r2SCAN+rVV10 gives a surface Ge atom (bonded to 3 Ge, and to Cl of the adsorbate; 0.5 Å below the adsorbate-free surface's top heavy atom) beside the adsorbed product of the step AlCl3 → AlCl2* + Cl* on p(2×2) asymmetric-dimer reconstruction of clean Ge(100) (adsorbed at a surface density of 0.78 × 10¹⁴ per cm²) (remark: the product may have lower forms) a shortest bond length Ge-Ge of 2.46 Å, a longest bond length Ge-Ge of 2.52 Å and a bond length Ge-Cl (to the adsorbate) of 2.19 Å.